First-principles data

According to the study of a defect (r²SCAN+rVV10, against HSE06's band edges, with one trapped carrier's self-interaction removed), a $\mathrm{Ca_{Y}}$ center in YBiCl$_6$ [No. 148] has an energy of formation of the defect with the Fermi energy at the gap centre, in the growth limit that favours it of 0.11 eV.
At the DFT (r2SCAN) level, Si: silicon with 1 F, 1 Sb and 1 Si added, structure 114e1d shows an energy relative to the starting structure of -0.07 eV.
At the r²SCAN+rVV10 level, Rb$_2$PdS$_2$ [No. 71] shows a V/N of 26 Å3/atom.
According to DFT (r2SCAN), YPt [Cmcm] has a ΔE$_f$ of -1.3 eV/atom. When YPt (phase not stated) is measured, the formation enthalpy is -208 kJ/mol, or -1.078 eV/atom (298 K, high temperature calorimetry).
At the DFT (r2SCAN) level, Zr$_4$Ta$_3$C$_3$N$_5$ [No. 8] shows a total magnetic moment per atom of 0.0 μ_B/atom.
According to r²SCAN+rVV10, beta-silver iodide [No. 186] has a total magnetic moment per atom of 0.0 μ_B/atom.
According to DFT (r2SCAN), rock-salt strontium selenide has an incompressibility of 45 GPa. In the lab, SrSe (Fm-3m) shows a bulk modulus of 43 GPa (NaCl type, mean cation polyhedral modulus, equals crystal's by symmetry).
At the r²SCAN+rVV10 level, chalcopyrite silver aluminum telluride shows a total magnetic moment per atom of 0.0 μ_B/atom.
According to VASP (PBE), Tl in a dilute Cu–Tl alloy at 250 °C has a binding energy between a solute atom and a vacancy of 0.387 eV, a solute relaxation volume (ΔV$_{rel}$) of 13.7 Å^3, an activation energy Q for solute diffusion of 1.45 eV and a solute diffusion coefficient as log₁₀ D (D in cm²/s) of -16.08.
According to PBEsol against the same mixture, ZrTa$_6$B$_{14}$ [No. 175] (compare: mixture) has a formation energy with respect to competing phases (PBEsol) of 24 meV/atom.
At the DFT (r2SCAN) level, Sr$_3$Rh$_8$B$_6$(113) surface [No. 69] shows a surface formation energy of 1.6 J/m².
At the DFT (r2SCAN) level, AlWReO$_8$ [No. 156] shows a theoretical minimum vertical gap between the valence and conduction bands of 3.57 eV.